Compound  System  Method  Remark  Net p spin on the atom (in its PAW sphere) [electrons]
monoclinic ZrO₂  complex formed by C incorporated on the O sublattice and Mg incorporated on the Zr sublattice, charge +1, spin 1/2, on the O site with 3 Zr at a mean 2.09 Å, about C1 symmetry, nucleus: O with 1 C at 1.40 Å and 2 Zr at 2.12 to 2.17 Å, 1.4 Å from the atom with the most spin  HSE06 hybrid DFT  this charge is never the stable one  0.055